product complex (PC) for TaH$_3$Cl$_2$ + H$_2$ → TaH$_4$Cl + HCl (protolysis, gas phase), multiplicity = 1 by ωB97X-D3(BJ) -> Ta-Cl distance (bond that the reaction breaks) 2.65 Å, Ta-Cl Mayer bond order (bond that the reaction breaks) 0.36, H-H distance (bond that the reaction breaks) 2.67 Å, H-H Mayer bond order (bond that the reaction breaks) 0.00, Ta-H distance (bond that the reaction forms) 1.77 Å, Ta-H Mayer bond order (bond that the reaction forms) 0.97